Computed values

r²SCAN predicts that Ag2TeI4 in I4/m (+1.6% biaxial strain in the (100) plane, other dimensions held) has a strain-induced change in total energy of 1.742 meV per atom and an average in-plane normal stress (+ tensile, − compressive) of 0.442 GPa.
vdW-DF2 gives LuAlCO in P6_3mc (remark: without LO-TO splitting) an ω_max(Γ) of 756 1/cm.